We ran DFT-r2SCAN on an O atom (bonded to 3 Ga; 3.01 Å from the defect) at an O vacancy (charge 0; the missing O was bonded to 1 In, 2 Ga and 1 Zn; nearest metals In at 1.2 Å, Ga at 1.7 Å, Ga at 2.3 Å, Zn at 2.6 Å and In at 3.6 Å) in InGaZnO₄ quenched into the amorphous state at 270 K ps⁻¹ (remark: such values missed their lab check; a learned potential made the glass) and found that its ¹⁷O C_Q is 5.64 MHz and its η (EFG) is 0.28.